tetragonal CuGaSe2(110)/cubic SiGe(110) stack by r²SCAN+rVV10 → dipole at the interface -0.18 eV
I4mm Pb2ZrTiO6(110) [perovskite (100)] on Pm-3m KMgF3(100) by r²SCAN+rVV10 → interfacial dipole energy 1.63 eV
tetragonal ZrO2(101)/rhombohedral Sb2TeSe2(0001) stack by r²SCAN+rVV10 → interfacial dipole energy 0.04 eV
cubic NbO(110)/cuprite Cu2O(110) stack by r²SCAN+rVV10 → interfacial dipole energy -1.10 eV
Pnma Nb2C(100) on Pnna BiTaO4(100) by r²SCAN+rVV10 → interfacial dipole energy -0.69 eV
rhombohedral SrZrN2(10-14)/orthorhombic Ag2GeS3(100) stack by r²SCAN+rVV10 → interfacial dipole energy -1.97 eV
cubic AlAs(111)A/rhombohedral Sb2TeSe2(0001) stack by r²SCAN+rVV10 → interfacial dipole energy 0.11 eV
cubic Pd3Sn(100)/cubic GaSb(100) stack by r²SCAN+rVV10 → interfacial dipole energy 0.41 eV
tetragonal HfH2(112)/tetragonal Y2Ge2O7(001) stack by r²SCAN+rVV10 → interfacial dipole energy -0.38 eV
R32 Ni3Se2(10-11) on Imma Zn2SnO4(001) [spinel (100)] by r²SCAN+rVV10 → interfacial dipole energy 0.44 eV
Pm-3m MgAg(100) on I-42d SiO2(100) by r²SCAN+rVV10 → interfacial dipole energy -1.14 eV
P63/mmc Tc(10-10) on Fd-3m ZnGa2O4(100) by r²SCAN+rVV10 → interfacial dipole energy -0.93 eV
I-42d ZnGeAs2(110) on F-43m SiGe(110) by r²SCAN+rVV10 → dipole at the interface -0.13 eV
hexagonal AuSn(10-11)/cubic MnO(100) stack by r²SCAN+rVV10 → interfacial dipole energy 0.80 eV
BiITe/In2Se3-tet bilayer by r²SCAN+rVV10 → interface dipole potential step -0.005 eV
monoclinic CuAl(11-2)/monoclinic Ba3P14(011) stack by r²SCAN+rVV10 → interfacial dipole energy 0.67 eV